DFT results

r²SCAN+rVV10 with HSE06 band edges predicts that SiC<sub>2</sub>N<sub>4</sub>(100) on a CrN(100) substrate has a VBO (film − the substrate) of -1.46 eV and a CBO (film − the substrate) of 2.49 eV.
r²SCAN+rVV10 predicts that the NbO(100)/TaN(10-10) [P-62m] interface, coincidence cell 2 has an interfacial work of separation of 4.08 J m-2, a shortest interatomic distance across the interface of 2.01 angstrom and an interfacial contact potential of -1.24 eV.
r²SCAN+rVV10 with HSE06 band edges gives Fd-3m Bi2Ru2O7(110) on R3m GeTe(11-20) (remark: this method failed a lab check: a barrier's change between two metals on one substrate) an electron injection barrier of 0.773 eV.
r²SCAN with HSE06 band edges gives a W electrode on HfSiO<sub>4</sub> (remark: a learned potential made the glass; doubtful) a hole injection barrier of 4.49 eV.
r²SCAN+rVV10 gives P-6m2 TaN(11-20) on Cmcm Ca3VN3(010) (remark: this method failed a lab check: work of separation) an interfacial work of separation of 2.41 J m-2.
r²SCAN+rVV10 with HSE06 band edges gives BeSe(110) on a Ca<sub>2</sub>Ga<sub>2</sub>O<sub>5</sub>(010) substrate a VBO (film − the substrate) of 1.87 eV and a CBO (film − the substrate) of 1.20 eV.
r²SCAN+rVV10 with HSE06 band edges predicts that LaOCl(001) with an Au(111) overlayer has an electron injection barrier of 2.41 eV.
r²SCAN+rVV10 gives the YB<sub>12</sub>(110)/Al(110) interface an interfacial work of separation of 2.50 J m-2, a shortest interatomic distance across the interface of 2.10 angstrom and an interfacial contact potential of -0.663 eV.
r²SCAN+rVV10 gives the CrO<sub>2</sub>(100)/AgAlTe<sub>2</sub>(110) interface a shortest interatomic distance across the interface of 1.73 angstrom and an interface dipole barrier of 0.765 eV.
r²SCAN+rVV10 with HSE06 band edges gives P-3m1 PtS2(0001) on I-42d CuGaS2(101) a VBO (film − the substrate) of -0.0236 eV and a CBO (film − the substrate) of -1.01 eV.
r²SCAN+rVV10 with HSE06 band edges gives SnF<sub>4</sub>(001) on a Bi<sub>2</sub>O<sub>2</sub>Se(103) substrate a VBO (film − the substrate) of -5.20 eV and a CBO (film − the substrate) of -0.607 eV.
r²SCAN+rVV10 with HSE06 band edges predicts that K<sub>2</sub>PdCl<sub>4</sub>(001) on a CuInSe<sub>2</sub>(110) substrate, coincidence cell 2 has a VBO (film − the substrate) of -1.99 eV and a CBO (film − the substrate) of 0.314 eV.
r²SCAN+rVV10 predicts that the NaCl(100)/orthorhombic BaTiO<sub>3</sub>(100) interface has an interfacial work of separation of 1.13 J m-2, a shortest interatomic distance across the interface of 2.50 angstrom and an interface dipole barrier of -0.0809 eV.
r²SCAN+rVV10 gives Pm-3m NdZn(110) on I-42m Zr3GeO8(001), fit 2 a shortest interatomic distance across the interface of 2.36 angstrom and an interface dipole barrier of -0.266 eV.
r²SCAN+rVV10 predicts that the Ag(110)/AlGaAs<sub>2</sub>(100) [zincblende (110)] interface, coincidence cell 4 has a shortest interatomic distance across the interface of 2.53 angstrom and an interface dipole barrier of -0.461 eV.
r²SCAN gives a Ti<sub>5</sub>Ge<sub>3</sub>/Si(001) Schottky junction an interface energy per unit area of 0.594 J m-2.
r²SCAN+rVV10 with HSE06 band edges gives AlF<sub>3</sub>(01-12) on a NiWO<sub>4</sub>(010) substrate a VBO (film − the substrate) of -5.84 eV and a CBO (film − the substrate) of 1.02 eV.
r²SCAN+rVV10 gives Fm-3m HfN(100) on Pnma LaAsTe(001) a shortest interatomic distance across the interface of 2.88 angstrom and an interface dipole barrier of -1.50 eV.
r²SCAN+rVV10 with HSE06 band edges gives P21 Te2O5(100) on R-3c Al2O3(0001), fit 3 a VBO (film − the substrate) of -0.0981 eV and a CBO (film − the substrate) of -4.96 eV.
r²SCAN+rVV10 gives the YB<sub>6</sub>(111)/BaTe(100) interface a shortest interatomic distance across the interface of 2.52 angstrom and an interface dipole barrier of 0.854 eV.
r²SCAN+rVV10 with HSE06 band edges predicts that monolayer BiOBr on Re(10-10) (remark: this method failed a lab check: a barrier's change between two contacts, against spectra) has an electron injection barrier of -0.451 eV and a hole injection barrier of 3.56 eV.
r²SCAN+rVV10 gives Mn<sub>4</sub>FeCo<sub>3</sub> (Immm, no. 71) an interfacial adhesion work W<sub>adh</sub> with Zn(0001) at the r²SCAN+rVV10 level of 3.33 J m-2 and a r2SCAN+rVV10 wetting ratio with Zn(0001) of 2.795.
r²SCAN+rVV10 with HSE06 band edges gives Pm-3m CsPbBr3(100) on P63/mmc MoTe2(0001) a VBO (film − the substrate) of 0.340 eV and a CBO (film − the substrate) of 0.154 eV.
r²SCAN+rVV10 predicts that the TiN(100)/ScN(100) interface has a shortest interatomic distance across the interface of 1.95 angstrom and an interface dipole barrier of -0.286 eV.